Computed values

Sn2GeSi5 in Pm, +1.5% biaxial strain parallel to (100) | DFT-r2SCAN | longest distance from Si to its first shell of neighbours 2.595 Å | strain normal to the (100) plane -0.629 %
HfPt3Si4 in Pm, +1.6% [100] uniaxial strain | DFT-r2SCAN | longest distance from Si to its first shell of neighbours 2.866 Å | mean transverse strain -0.624 %
GeSiN2O in Cc, external pressure of 6 GPa | DFT-PBE | longest distance from Si to its first shell of neighbours 1.734 Å | change in volume -6.557 %
TiTaSiGe in Pmmm, -1% biaxial strain parallel to (010) | DFT-PBE | longest distance from Si to its first shell of neighbours 3.030 Å | strain normal to the (010) plane 0.695 %
HfTi3Si8 in C222, -2.4% biaxial strain parallel to (001) | DFT-PBE | longest distance from Si to its first shell of neighbours 3.297 Å | strain normal to the (001) plane 0.601 %
FeB-type HfSi in Pnma | DFT (LDA) | longest distance from Si to its first shell of neighbours 2.852 Å
Si4C3Ge in Pm, -1% biaxial strain parallel to (001) | DFT-PBEsol | longest distance from Si to its first shell of neighbours 2.276 Å | strain normal to the (001) plane 0.781 %
TaNbMoSi6 in P2, +2% uniaxial strain along [001] | DFT-PBEsol | longest distance from Si to its first shell of neighbours 3.314 Å | mean transverse strain -0.331 %
ZrSi2N4 in Pm, +1% [100] uniaxial strain | DFT-PBE | longest distance from Si to its first shell of neighbours 1.856 Å | mean transverse strain -0.219 %
SiCO4 in C2221, -1.2% uniaxial strain along [001] | DFT-PBEsol | longest distance from Si to its first shell of neighbours 1.638 Å | mean transverse strain 0.163 %
SiGe in Cm, +1.5% uniaxial strain along [100] | DFT (LDA) | longest distance from Si to its first shell of neighbours 2.416 Å | mean transverse strain -0.334 %
Pt3NiSi4 in Pm, +1% biaxial strain parallel to (001) | DFT-PBE | longest distance from Si to its first shell of neighbours 2.778 Å | strain normal to the (001) plane -0.953 %
SiBr4 in P2_1/c, +0.5% biaxial strain parallel to (100) | r²SCAN+D3(BJ) | longest distance from Si to its first shell of neighbours 2.196 Å | strain normal to the (100) plane -0.291 %
SnSi4Ge11 in Pm, +1% biaxial strain parallel to (010) | DFT-r2SCAN | longest distance from Si to its first shell of neighbours 2.575 Å | strain normal to the (010) plane -0.400 %
WTi3Si3Ge in Pm, +2.4% biaxial strain parallel to (001) | DFT-r2SCAN | longest distance from Si to its first shell of neighbours 3.147 Å | strain normal to the (001) plane -2.138 %
PtNiSi2 in Pmc2_1 | DFT-PBE | longest distance from Si to its first shell of neighbours 2.770 Å